We ran harmonic transition-state theory on r²SCAN+rVV10//rev-vdW-DF2 on the bond scission of adsorbed SiI2CH3 that gives CH3* and SiI2* on Si-terminated C54-type TiSi2(111) (remark: the same calculation in rev-vdW-DF2 missed its lab check on barriers) and found that its log10 of the forward rate constant in s⁻¹ (200 °C) is 2.2, its log10 of the forward rate constant in s⁻¹ (300 °C) is 4.0, its log10 of the forward rate constant in s⁻¹ (400 °C) is 5.3 and its log10 of the backward rate constant in s⁻¹ (300 °C, per site at unit coverages) is 6.5.

We ran r²SCAN+rVV10 on a short-circuited metal-insulator-metal stack of hexagonal wurtzite AlN(0001) with SrO-terminated SrMoO3(001) on both sides (8 cation planes thick, cubic perovskite SrMoO3 strained to fit the film, single domain) (remark: not checked against measurements) and found that its lower principal strain of the electrode to fit the film (positive if tensile) is -4.6 % and its higher principal strain of the electrode to fit the film (positive if tensile) is -0.9 %.